Within PET-OMat-S (machine-learned potential), ordered InAs0.5Sb0.5 (P-4m2) is found to have a mean atomic volume of 33 Å³/atom.
Within optB88-vdW, PtCoIr2Si2 (P3m1) is found to have a theoretical band gap of 0.0 eV.
Within LDA, Ag2InF5 (Cmcm) (remark: doubtful) is found to have a harmonic average of the effective mass of holes over crystal directions of 3.382 mₑ.
Within TPSS, CoMn5 (Pmmm) is found to have a DOS within ~0.2 eV of EF of 1.002 states/eV per atom.
NaIF6 (R-3m) was studied in PET-MAD-S 1.6 (machine-learned potential), where its lowest optical-branch frequency at the BZ center (negative for an imaginary mode) equals -130.1 cm⁻¹.
MnCd4S4Se (I-4) (spins alternating (101) planes) was studied in r2SCAN, where its mean atomic volume equals 25 Å³/atom.
Cs2Rb2KCuP2 (R-3m) was studied in r2SCAN, where its harmonic average of the effective mass of holes over crystal directions equals 1.596 mₑ.
Y4In3BN8 (P3m1) was studied in HSE06, where its theoretical Eg^dir equals 0.954 eV.
Within PBEsol, MgSn2O3 (Pmn2_1) (+1% biaxial strain in the (001) plane) is found to have a theoretical Eg^dir of 1.219 eV.
Within PBEsol, Zn3CoLa (Pm-3m) is found to have a theoretical band gap of 0.0 eV.
Cu5Mg (P-62m) was studied in r2SCAN, where its mean atomic volume equals 12 Å³/atom.
ordered GaAs0.5Sb0.5 (R3m) (-1% biaxial strain in the (10-10) plane) was studied in PBEsol, where its c equals 40.42 angstrom, its density ρ equals 5.522 g/cc, its mean NN distance equals 2.502 angstrom, its distance from gallium to the closest atom in its first coordination shell equals 2.434 angstrom, its largest Ga–ligand distance in the first coordination shell equals 2.630 angstrom and its strain perpendicular to the (10-10) plane equals 0.689 %.
Within HSE06+D3(BJ), C4H6Cl10Si4 (P-1) (at 4 GPa) is found to have a theoretical Eg^dir of 6.364 eV and a harmonic average of the effective mass of holes over crystal directions of 1.605 mₑ.
Within MACE-MPA-0 (machine-learned potential), Hg3Zn4S5Se2 (R3m) is found to have a bulk modulus K of 53 GPa.
CsCaSbCl6 (P312) was studied in MS2, where its electron effective mass equals 1.40 mₑ.
Co2Sc2Mg3 (C2/m) (on the lattice of Mg3Y2Co2) was studied in r2SCAN, where its theoretical band gap equals 0.0 eV.
Rb2I3BrF2 (I4mm) was studied in PET-MAD-S 1.6+D3(BJ) (machine-learned potential), where its mean atomic volume equals 33 Å³/atom.
Hg2ZnMgTe4 (I-42m) was studied in PET-MAD-S 1.6+D3(BJ) (machine-learned potential) (remark: without LO-TO splitting), where its ω_max(Γ) equals 256 cm⁻¹.
Within PET-OMat-S (machine-learned potential), V2Ta5 (R-3m) is found to have a heat of formation of 0.0 eV atom⁻¹.
Within PET-OMAD-S+D3(BJ) (machine-learned potential), Mg3SSe2 (P3m1) is found to have a mean atomic volume of 24 Å³/atom.
Ba2Au3In4Ga (P-4m2) (-0.5% biaxial strain in the (100) plane) was studied in r2SCAN, where its theoretical band gap equals 0.0 eV.
SnIn2Ti5 (I4/mmm) was studied in OFR2, where its DOS within ~0.2 eV of EF equals 1.011 states/eV per atom.
ZnLiNaS2 (P3m1) was studied in HSE06, where its a equals 3.956 angstrom, its c equals 6.800 angstrom, its density ρ equals 2.873 g/cc, its mean NN distance equals 2.448 angstrom, its distance from sulfur to the closest atom in its first coordination shell equals 2.318 angstrom and its largest S–ligand distance in the first coordination shell equals 2.573 angstrom. Measurements on ZnLiNaS2 (P-3m1) find a density of 2.885 g/cm³ (calculated from X-ray cell).
Within HSE12, BiOsCa2O6 (R-3) (-1% biaxial strain in the (0001) plane) (remark: doubtful: the result may have an error that comes from the set-up or the analysis) is found to have a median ħω of optical transitions of 7.424 eV.
GaNi8Ge2 (Immm) was studied in PET-OMat-S (machine-learned potential), where its bulk modulus K equals 169 GPa.
Ir2UGe2 (I4/mmm) (+3% biaxial strain in the (001) plane, other dimensions held) was studied in PBEsol (remark: not the ground state), where its theoretical band gap equals 0.0 eV.
Al3NiLuLa2Ge2 (Amm2) (+2% uniaxial strain along [010]) was studied in MACE-MPA-0 (machine-learned potential), where its mean atomic volume equals 21 Å³/atom.
SnCdCu2SeTe3 (Cm) was studied in PBEsol, where its mean atomic volume equals 28 Å³/atom.
Within WC, Na2LiSbSe4 (I-4) (remark: doubtful: it relaxed to a cell whose proportions differ from the given one's by over 8%) is found to have a mean atomic volume of 27 Å³/atom.
C4H5N3O2 (P1) (at 2 GPa) was studied in MN12-SX, where its theoretical band gap equals 3.2 eV.
In2Zr6N (P4/mmm) (-0.5% uniaxial strain along [110]) was studied in PET-OMat-S (machine-learned potential), where its elastic strain energy equals 0.172 meV/atom and its uniaxial stress (+ tensile, − compressive) equals -0.584 GPa.
Within LDA, GaAuNa2F6 (C2/m) (on the lattice of Ag2AuGaF6) is found to have an electron effective mass of 0.75 mₑ.